Q: What does HSE give for Sc2ZnSb4 in P-4m2?
A: The calculated band gap is 0.0 eV.

Q: What does r²SCAN give for cupric pyrophosphate (Cu2P2O7) in P2_1/c?
A: The mean electron effective mass is 2.25 electron masses.